Simulation summary

CuPt-ordered GaAs0.5P0.5; HSE06; computed smallest valence-to-conduction band separation at the same k-point: 1.86 eV; computed band-gap energy (incl. SOC): 1.76 eV [experiment: GaAs0.5P0.5 (alloy, F-43m): smallest direct gap = 2.04 eV (polycrystal, 1e+17 carriers per cm³, 300 K, electroreflectance), band gap = 2.05 eV]